DFT results

| Crystal | Space group | System | Method | Density of states within about 0.4 eV of the Fermi level [states/eV per atom] |
|---|---|---|---|---|
| Cu₄Pd₈La | C2/m, #12 | Pdᵢ⁰, periodic cell with 26 atoms | DFT-PBEsol | 0.695 |
| TaTiSi | I4/mmm, #139 | - | AM05 | 0.604 |